Q: What does LAK give for trigonal barium gallium tin hydride (Ba$_{2}$Ga$_{3}$SnH$_{3}$) (P3m1)?
A: The calculated excess of the least direct gap over the band gap in LAK is 0.00 eV.